Computed values

formula & system & method & remark & r(C-Mg) at the TS, bond formed [Å] & r(Al-F) at the TS, bond formed [Å] & Al-C separation at the saddle point (bond broken in the reaction) [Å] & lower limit of the imaginary vibrational frequency at the transition state [1/cm] \\
\hline
MgF$_{2}$ surface with (110) orientation & ligand transfer F* + AlCl(CH3)2 → CH3* + AlFCl(CH3), which hands CH3 to a top Mg atom (originally bonded to 5 F), 1.58 nm² surface cell & r2SCAN+rVV10 & the saddle may be that of another motion & 2.16 & 1.81 & 3.38 & 46 \\